First-principles data

When the Cl–Si–Si–CH<sub>3</sub> surface dimer under +1.5% strain is calculated with GGA-PBE, the strain plus steric repulsion energy is 0.07 eV per dimer and the ionization energy is 4.75 eV.